First-principles data

Q: What does rev-vdW-DF2 give for CH$_2$CCHC(CH$_2$)OH adsorbed on the Mo(111) surface (remark: this method missed its lab check on binding energies)?
A: The free energy of adsorption with harmonic vibrational contributions at 200 °C and 10 Pa is -2.48 eV, the free energy of adsorption with harmonic vibrational contributions at 300 °C and 10 Pa is -2.16 eV and the free energy of adsorption with harmonic vibrational contributions at 400 °C and 10 Pa is -1.85 eV.